First-principles data

formula; symmetry; system; functional; remark; Fermi contact hyperfine parameter a of ¹¹⁵In [MHz]; ¹¹⁵In dipolar hyperfine coupling T (A∥ = A_iso + 2T) [MHz]
bixbyite In2O3; Ia-3; N on O's site next to interstitial F, charge -1, spin 1/2, about C1 symmetry, nucleus: In with 5 O at 2.11 to 2.24 Å and 1 N at 2.19 Å, 2.19 Å from the atom with the most spin; r2SCAN on HSE06 geometries; "a lower, rearranged state exists; the isotropic part lacks core polarization"; -159; -2.68